Simulation summary

ordered Sc0.125Al0.875N [Cm], ruthenium substitutional on aluminum, an ordered alloy, on the 2a site with 4 N neighbours at a mean 1.91 Å; HSE; distance from the Ru atom to its nearest neighbour, N (charge 0): 2.00 Å; displacement of the Ru atom from the lattice site (charge 0): 0.35 Å; distance from the Ru atom to its nearest neighbour, N (charge -1): 2.10 Å; displacement of the Ru atom from the lattice site (charge -1): 0.10 Å; distance from the Ru atom to its nearest neighbour, N (charge -2): 2.19 Å; displacement of the Ru atom from the lattice site (charge -2): 0.27 Å
orthorhombic Ta3N5, ruthenium substitutional on tantalum, on the 8f site with 6 N neighbours at a mean 2.09 Å; HSE; distance from the Ru atom to its nearest neighbour, N (charge -2): 2.04 Å; displacement of the Ru atom from the lattice site (charge -2): 0.12 Å
ordered In0.125Al0.875N [Cm], ruthenium substitutional on aluminum, an ordered alloy, on the 4b site with 4 N neighbours at a mean 1.90 Å; DD-RSH-CAM; distance from the Ru atom to its nearest neighbour, N (charge 0): 2.01 Å; displacement of the Ru atom from the lattice site (charge 0): 0.11 Å; distance from the Ru atom to its nearest neighbour, N (charge -1): 2.13 Å; displacement of the Ru atom from the lattice site (charge -1): 0.04 Å; distance from the Ru atom to its nearest neighbour, N (charge -2): 2.23 Å; displacement of the Ru atom from the lattice site (charge -2): 0.13 Å